Compound; Space group; Theory; Result
La2IrI; R-3m; r2SCAN; "phonon-limited resistivity along the most conductive direction at room temperature 53.32 μΩ·cm; maximum-to-minimum directional resistivity ratio 15.68; phonon contribution to the resistivity at 77 K (Ziman formula, r2SCAN meta-GGA) 17.24 μΩ·cm; phonon-limited (1/ρ)(dρ/dT) at room temperature from r2SCAN 0.34 % per K; τ_Drude (300 K, r2SCAN) 13.4 fs; unscreened plasma frequency ω_p from the r²SCAN functional 2.17 eV"
ScRh2In; P4/mmm; r2SCAN; "phonon-limited resistivity along the most conductive direction at room temperature 10.87 μΩ·cm; maximum-to-minimum directional resistivity ratio 14.10; phonon contribution to the resistivity at 77 K (Ziman formula, r2SCAN meta-GGA) 2.59 μΩ·cm; phonon-limited (1/ρ)(dρ/dT) at room temperature from r2SCAN 0.36 % per K; τ_Drude (300 K, r2SCAN) 26.2 fs; unscreened plasma frequency ω_p from the r²SCAN functional 3.45 eV"
hexagonal B9Li9Mg; P-6m2, no. 187; r2SCAN; "phonon-limited resistivity along the most conductive direction at room temperature 4.48 μΩ·cm; maximum-to-minimum directional resistivity ratio 10.36; phonon contribution to the resistivity at 77 K (Ziman formula, r2SCAN meta-GGA) 1.19 μΩ·cm; phonon-limited (1/ρ)(dρ/dT) at room temperature from r2SCAN 0.423 % per K; τ_Drude (300 K, r2SCAN) 17.0 fs; unscreened plasma frequency ω_p from the r²SCAN functional 5.05 eV"
rhombohedral Ba2P; R-3m, no. 166; PBEsol; "phonon-limited resistivity along the most conductive direction at room temperature 19.71 μΩ·cm; maximum-to-minimum directional resistivity ratio 5.65; phonon-limited electrical resistivity at 77 K from the Ziman formula 5.05 μΩ·cm; phonon-limited (1/ρ)(dρ/dT) at room temperature 0.35 % per K; Drude relaxation time at room temperature 51.7 fs; plasma frequency (PBEsol) 1.87 eV"